At the r2SCAN+rVV10 level, a shorted capacitor of wurtzite Al0.67Sc0.33N (0001) between SrO-ended SrNbO3(001) electrodes (8 cation planes thick, ordered alloy with zigzag chains of the rarer cation, cubic perovskite SrNbO3 strained to fit the film, abrupt single-domain model, at the interface that the polarization points toward) (remark: not checked against measurements; an electrode reconstructed) shows a surface density of contacts between the film's Al and the electrode's O of 4.8 per nm², a d<sub>min</sub>(Al_film–O_electrode) of 1.79 angstrom, a ⟨d⟩ of Al(film)–O(electrode) contacts of 1.79 angstrom, a surface density of contacts between the film's Sc and the electrode's O of 1.2 per nm², a d<sub>min</sub>(Sc_film–O_electrode) of 1.96 angstrom and a ⟨d⟩ of Sc(film)–O(electrode) contacts of 1.96 angstrom.